ScAlCO (space group R-3m, no. 166), temperature: 300, bands: hse06, carriers: electrons, doping: 19 by AMSET without the carriers' screening of phonons (r2SCAN's bands fitted to HSE06's, with spin-orbit coupling) -> AMSET-predicted Seebeck coefficient α at room temperature for 10¹⁹ cm⁻³ electron doping -306 uV/K, n-type PF_max at room temperature calculated with AMSET 19.5 μW/(cm K²), (S²σ)_max along the best-performing axis (n-type, T = 300 K, AMSET) 27.3 μW/(cm K²), n-type power factor anisotropy at room temperature (AMSET, best-axis peak over worst-axis value at the same doping) 7.0, maximum figure of merit zT under electron doping at room temperature using an assumed lattice thermal conductivity 0.52
CuGaSeS (space group Cc), temperature: 300, bands: hse06, carriers: electrons, doping: 19 by AMSET without the carriers' screening of phonons (r2SCAN's bands fitted to HSE06's, with spin-orbit coupling) -> AMSET-predicted Seebeck coefficient α at room temperature for 10¹⁹ cm⁻³ electron doping -104 uV/K, n-type PF_max at room temperature calculated with AMSET 4.9 μW/(cm K²), (S²σ)_max along the best-performing axis (n-type, T = 300 K, AMSET) 5.0 μW/(cm K²), n-type power factor anisotropy at room temperature (AMSET, best-axis peak over worst-axis value at the same doping) 1.0, maximum figure of merit zT under electron doping at room temperature using an assumed lattice thermal conductivity 0.13
Y2ScN3 (space group P-3m1, no. 164), temperature: 300, bands: hse06, carriers: electrons, doping: 19 by AMSET (r2SCAN's bands fitted to HSE06's, without spin-orbit coupling) -> AMSET-predicted Seebeck coefficient α at room temperature for 10¹⁹ cm⁻³ electron doping -192 uV/K, n-type PF_max at room temperature calculated with AMSET 39.4 μW/(cm K²), (S²σ)_max along the best-performing axis (n-type, T = 300 K, AMSET) 40.3 μW/(cm K²), n-type power factor anisotropy at room temperature (AMSET, best-axis peak over worst-axis value at the same doping) 1.0, maximum figure of merit zT under electron doping at room temperature using an assumed lattice thermal conductivity 0.90
BaAgSeF (space group P4/nmm, no. 129), temperature: 300, bands: hse06, carriers: electrons, doping: 19 by AMSET (r2SCAN's bands fitted to HSE06's, without spin-orbit coupling) -> AMSET-predicted Seebeck coefficient α at room temperature for 10¹⁹ cm⁻³ electron doping -159 uV/K, n-type PF_max at room temperature calculated with AMSET 4.0 μW/(cm K²), (S²σ)_max along the best-performing axis (n-type, T = 300 K, AMSET) 4.4 μW/(cm K²), n-type power factor anisotropy at room temperature (AMSET, best-axis peak over worst-axis value at the same doping) 1.4, maximum figure of merit zT under electron doping at room temperature using an assumed lattice thermal conductivity 0.10
ordered Mg0.75Hg0.25Te (space group R3m, no. 160), temperature: 300, bands: hse06, carriers: electrons, doping: 19 by AMSET without the carriers' screening of phonons (r2SCAN's bands fitted to HSE06's, with spin-orbit coupling) -> AMSET-predicted Seebeck coefficient α at room temperature for 10¹⁹ cm⁻³ electron doping -94 uV/K, n-type PF_max at room temperature calculated with AMSET 2.3 μW/(cm K²), (S²σ)_max along the best-performing axis (n-type, T = 300 K, AMSET) 3.0 μW/(cm K²), n-type power factor anisotropy at room temperature (AMSET, best-axis peak over worst-axis value at the same doping) 3.2, maximum figure of merit zT under electron doping at room temperature using an assumed lattice thermal conductivity 0.06
NaInSn2 (space group P212121), temperature: 300, bands: hse06, carriers: electrons, doping: 19 by AMSET without the carriers' screening of phonons (r2SCAN's bands fitted to HSE06's, with spin-orbit coupling) -> AMSET-predicted Seebeck coefficient α at room temperature for 10¹⁹ cm⁻³ electron doping -137 uV/K, (S²σ)_max along the best-performing axis (n-type, T = 300 K, AMSET) 38.2 μW/(cm K²), n-type power factor anisotropy at room temperature (AMSET, best-axis peak over worst-axis value at the same doping) 1.2
chalcopyrite CuGaSe2 (space group I-42d, no. 122), temperature: 300, bands: hse06, carriers: electrons, doping: 19 by AMSET without the carriers' screening of phonons (r2SCAN's bands fitted to HSE06's, with spin-orbit coupling) -> AMSET-predicted Seebeck coefficient α at room temperature for 10¹⁹ cm⁻³ electron doping -86 uV/K, n-type PF_max at room temperature calculated with AMSET 6.0 μW/(cm K²), (S²σ)_max along the best-performing axis (n-type, T = 300 K, AMSET) 6.0 μW/(cm K²), n-type power factor anisotropy at room temperature (AMSET, best-axis peak over worst-axis value at the same doping) 1.0, maximum figure of merit zT under electron doping at room temperature using an assumed lattice thermal conductivity 0.16
Zn2Al2S5 (space group P2_1, no. 4), temperature: 300, bands: hse06, carriers: electrons, doping: 19 by AMSET without the carriers' screening of phonons (r2SCAN's bands fitted to HSE06's, without spin-orbit coupling) -> AMSET-predicted Seebeck coefficient α at room temperature for 10¹⁹ cm⁻³ electron doping -138 uV/K, n-type PF_max at room temperature calculated with AMSET 2.1 μW/(cm K²), (S²σ)_max along the best-performing axis (n-type, T = 300 K, AMSET) 2.3 μW/(cm K²), n-type power factor anisotropy at room temperature (AMSET, best-axis peak over worst-axis value at the same doping) 1.1, maximum figure of merit zT under electron doping at room temperature using an assumed lattice thermal conductivity 0.06